Simulation summary

| formula | symmetry | case | theory | result |
|---|---|---|---|---|
| Cd₄BeTe₅ | R3m, No. 160 | +2% uniaxial strain along [0001], other dimensions held | r²SCAN | strain energy 3.241 meV/atom; uniaxial tensile stress (negative in compression) 1.562 GPa |
| Li₅CuO₄ | C2/m, No. 12 | -1.5% biaxial strain in the (100) plane | r²SCAN | strain energy 2.284 meV/atom; average in-plane stress (tensile positive) -2.647 GPa |
| ordered GaSe₀.₅S₀.₅ | P3m1, No. 156 | +1.5% uniaxial strain along [1-100] | rVV10 | strain energy 1.403 meV/atom; uniaxial tensile stress (negative in compression) 1.254 GPa |
| GaAl2P2As | I-4m2 | +4.5% uniaxial strain along [110] | PBEsol+D3 | strain energy 11.13 meV/atom; uniaxial tensile stress (negative in compression) 3.972 GPa |